DFT results

Within ωB97M-V//r²SCAN+rVV10, SiH3(NiPr2) adsorbed on bare monoclinic HfO2(-111) (coverage 0.76 per nm², intact) (remark: not checked against measurements; at best metastable, as a reacted form is lower in r2SCAN+rVV10) is found to have an Ead (negative values indicate attraction to the surface) of -1.48 eV.

Within r²SCAN+rVV10, SiMe3(OH) adsorbed on amorphous SiO2 with 4.1 OH per nm² (non-dissociative adsorption, θ = 0.69 nm⁻²) (remark: this method missed its lab check; one small patch, and a learned potential made the glass; the surface is metastable, as it has a lower form) is found to have an Ead (negative values indicate attraction to the surface) of -1.13 eV.